Calculated properties

r²SCAN gives Li at the Σ5 (310)/[001] symmetric tilt GB in body-centred cubic Mo (solute concentration at the boundary of 1 atom/0.78 nm²) (remark: not checked against measurements) a FS segregation energy with the solute in its most stable site on either fracture surface, substitutional site in bulk Mo as zero (negative = bound) of -2.27 eV.